DFT (r2SCAN) predicts that BaAu2SnS2Se2 (C2) has a bulk elastic modulus of 29 GPa.
DFT-PBEsol predicts that Na2GeSeTe (P21/m) has a bulk elastic modulus of 20 GPa.
HSE12s predicts that MoPt2Ag (P4/mmm) has a bulk elastic modulus of 200 GPa.
DFT-PBEsol predicts that Rb6Te2SeS (P3) has a bulk elastic modulus of 15 GPa.
DFT-PBEsol predicts that HfOsCoGa (F-43m) has a bulk elastic modulus of 221 GPa.
DFT-PBEsol predicts that Na2SiP2 (Ibam) has a bulk elastic modulus of 33 GPa.
PET-MAD-S 1.6 (machine-learned potential) gives MgY2Ag (P4/mmm) a bulk elastic modulus of 50 GPa.
PET-OMAD-S (machine-learned potential) predicts that antiperovskite Ca3NBi (Pm-3m) has a bulk elastic modulus of 59 GPa.
hybrid DFT (HSE06) gives Rh2CdIn (P4/mmm) a bulk elastic modulus of 159 GPa.
DFT-PBEsol gives RhAg2Zn4 (I4/mmm) a bulk elastic modulus of 122 GPa.
PET-OMat-S (machine-learned potential) gives CuZn2AlTe4 (I-42m) a bulk elastic modulus of 47 GPa.
DFT-PBEsol gives GePb3C3Sn (Amm2) a bulk elastic modulus of 77 GPa.
MACE-MPA-0 (machine-learned potential) predicts that NiPt5Rh2 (I4/mmm) has a bulk elastic modulus of 248 GPa.
PET-OMat-S (machine-learned potential) gives LaHfC (Pmmn) a bulk elastic modulus of 46 GPa.
DFT (LDA) predicts that AlPS4 (I-4) has a bulk elastic modulus of 33 GPa.
Stillinger-Weber (force field) predicts that Cd4ZnTe5 (R3m) has a bulk elastic modulus of 45 GPa.
rVV10 predicts that H2ScBr5 (P1) has a bulk elastic modulus of 14 GPa.
DFT-PBEsol gives La2CaNi2 (Cmmm) a bulk elastic modulus of 42 GPa.
DFT-PBEsol predicts that Lu2ZrN3 (P-3m1) has a bulk elastic modulus of 215 GPa.
DFT-PBEsol predicts that SiO2 (C2221) (at 6 GPa) has a bulk elastic modulus of 48 GPa. When SiO2 (amorphous, fused silica) at ambient pressure is measured, the bulk modulus is 37 GPa (approximate value).
rVV10 predicts that Lu2N (R-3m) has a bulk elastic modulus of 94 GPa.
DFT-PBEsol gives Mg3SeO2 (Cmc21) a bulk elastic modulus of 91 GPa.
SevenNet-0 (machine-learned potential) predicts that TaAgPd (Ama2) has a bulk elastic modulus of 156 GPa.
DFT-PBEsol gives BaAg2HfSe3S (P1) a bulk elastic modulus of 37 GPa.
MACE-MPA-0 (machine-learned potential) gives Y4Ag3AuTe2 (Imm2) a bulk elastic modulus of 61 GPa.
DFT-PBEsol gives Ba2La2O2S3 (C2/m) (remark: doubtful: it relaxed to a cell whose proportions differ from the given one's by over 8%) a bulk elastic modulus of 43 GPa.
DFT-PBEsol predicts that ScRhH6 (R-3m) has a bulk elastic modulus of 94 GPa.
MACE-MPA-0 (machine-learned potential) predicts that Y2AuZn (Pm) (remark: doubtful) has a bulk elastic modulus of 61 GPa.
SevenNet-0 (machine-learned potential) gives Na2Li2PtO4 (C2/m) a bulk elastic modulus of 63 GPa.
MACE-MPA-0+D3(BJ) (machine-learned potential) predicts that ScGaWO6 (P-31c) has a bulk elastic modulus of 181 GPa.
DFT (r2SCAN) gives MnRuP4 (P2/m) (remark: doubtful) a bulk elastic modulus of 139 GPa.
SevenNet-0 (machine-learned potential) gives BaYNO (P4/mmm) a bulk elastic modulus of 89 GPa.